Simulation summary

With DFT-PBEsol, we obtain for neptunium disilicide [C2/c] a cell length a of 5.487 Å, a unit-cell parameter b of 5.481 Å and a lattice parameter c of 7.520 Å.
With DFT (r2SCAN), we obtain for F substituting for O (site 1 of 2) in Ba3MoO6 [R-3] (1 in 24) a total magnetic moment per cell of 1 Bohr magnetons and a maximum spin magnetic moment on a single atom of 0.460 Bohr magnetons.
Calculations on a 2D sheet of CaGe₂As₂ [R3̄m] (2 layers) with HSEsol yield a calculated bandgap of 0.3 eV.
With HISS, we obtain for the (100) surface of Fe4ZnGa [C2/m] (7.0 Å film) (remark: doubtful: it includes the strain energy of another functional's geometry) a surface energy per unit area of 2.0 J m⁻².
With SG4, we obtain for rubidium silver bismuth chloride [I4/m] a ⟨ε_∞⟩ of 3.833, a polarization-averaged long-wavelength refractive index of 1.958 and a birefringence (n_e − n_o) of 0.022.
Calculations on Fᵢ× in silver(I) fluoride [P6₃/mmc] (36-atom cell) with DFT (r2SCAN) yield a maximum displacement of a host atom from its unrelaxed position of 0.418 Å.
With rMS-RPBEl, we obtain for pentaniobium trisilicide [Fmmm] a DOS near E_F (about ±0.4 eV) of 0.412 states/eV per atom.
With DFT-PBEsol, we obtain for TiPd₂Zn₃(1 1 0) surface [P4mm] (9.0 Å film) a work function Φ of 4.6 eV.